Calculated properties

Crystal; System; Method; Remark; Result
amorphous SiO2 with 4.1 OH per nm²; "reaction [C4H10O2Si]H* + MoCl5 → [C4H10O2Si]MoCl4* + HCl at a full inhibitor layer of butyltrihydroxysilane (bound by Si(nBu)(OH)3 + H* → SiC4H11O2* + H2O; 2.8 per nm²), 1.45 nm² cell, gas at 10 Pa"; transition-state theory on optB88-vdW//r2SCAN+rVV10; "not checked against measurements; one patch of a glass that a learned potential made; the separated products may be too high; the slab has a lower form; with estimated vibrations"; "Arrhenius activation energy for product desorption into the gas phase at 400 °C 0.31 eV; log10 of the rate coefficient for desorption of the gaseous product in s⁻¹ at 400 °C 12.0"
amorphous InGaZnO4 (cooled at 270 K/ps); "O atom (of a hydroxyl; neighbours In at 2.14 Å (which has 6 O), In at 2.45 Å (6 O); H at 0.970 Å; 0.97 Å from the defect) at interstitial H (charge -1; as a hydroxyl; nearest metals Zn at 2.5 Å, In at 2.7 Å, Ga at 2.9 Å, In at 3.0 Å and In at 3.0 Å)"; HSE06 on r2SCAN geometries; "such values missed their lab check; a learned potential made the glass; it may ionize in a larger cell; metals trap two of the electrons, and in HSE06 such forms are almost never as stable as charge +1"; "NQCC C_Q for ¹⁷O -6.20 MHz; EFG tensor asymmetry 0.52"